Calculated properties

cubic Al₁₂Mg₁₇ (1 1 0) surface (space group No. 217) by DFT (r2SCAN) => surface energy 0.71 J/m2
hexagonal Al₅V (20-21) surface (space group No. 182) by DFT (r2SCAN) => surface energy 1.46 J/m2
trigonal BaGe₄O₉ (02-21) surface (space group No. 150) by DFT (r2SCAN) => surface energy 1.13 J/m2
tetragonal CaSiP₂ (1 0 2) surface (space group No. 92) by DFT (r2SCAN) (remark: may be polar) => surface energy 0.79 J/m2
tetragonal In₄La₃Ge (3 0 1) surface (space group No. 140) by r2SCAN+rVV10 => surface energy 1.08 J/m2
monoclinic Pd₅B (0 0 1) surface (space group No. 14) by DFT (r2SCAN) => surface energy 1.68 J/m2
PdAuIn2 (space group P-3m1), (11-20) surface by RPBE => surface energy 0.55 J/m2
tetragonal GaCd₂CuS₄ (1 1 0) surface (space group No. 121) by DFT (r2SCAN) => surface energy 0.49 J/m2
In2ZrSe3 (space group P21/m), (101) surface by r2SCAN+rVV10 => surface energy 0.34 J/m2
tetragonal AlGaZnSe₄ (1 0 1) surface (space group No. 82) by DFT (r2SCAN) => surface energy 0.47 J/m2
rhombohedral Sc₄SeS₂ (10-17) surface (space group No. 166) by DFT (r2SCAN) => surface energy 0.72 J/m2
LaCoAl4 (space group Pmma), (001) surface, no spin by DFT (r2SCAN) => surface energy 1.18 J/m2
orthorhombic Cu₅Ni₅Y₂ (0 1 1) surface (space group No. 47), treated as non-magnetic by RPBE => surface energy 1.45 J/m2
orthorhombic AuCs₄ (3 1 0) surface (space group No. 65) by r2SCAN+rVV10 => surface energy 0.12 J/m2
YRh3 (space group P63/mmc), (11-23) surface by r2SCAN+rVV10 => surface energy 2.39 J/m2
cubic Bi₃SmO₆ (1 1 0) surface (space group No. 206) by DFT (r2SCAN) => surface energy 0.41 J/m2
monoclinic SnLa₂Te (2 4 -1) surface (space group No. 15) by DFT (r2SCAN) => surface energy 0.54 J/m2
rhombohedral Al₃O₃N (01-12) surface (space group No. 166) by DFT (r2SCAN) (remark: may be polar) => surface energy 1.98 J/m2
orthorhombic Cu₂AgPS₄ (1 1 0) surface (space group No. 31) by DFT (r2SCAN) => surface energy 0.23 J/m2
tetragonal AgLuSb₂ (1 1 3) surface (space group No. 129) by DFT (r2SCAN) => surface energy 0.74 J/m2
orthorhombic LaTe₃ (0 1 0) surface (space group No. 63) by r2SCAN+rVV10 => surface energy 0.18 J/m2
Mg3Rh2Cd3 (space group R3m), (02-21) surface by DFT (r2SCAN) => surface energy 1.00 J/m2
rhombohedral Ni₅CoY₂ (10-14) surface (space group No. 160) by DFT (r2SCAN) => surface energy 1.73 J/m2
matlockite-type BaIF (0 0 1) surface (space group No. 129) by r2SCAN+rVV10 => surface energy 0.19 J/m2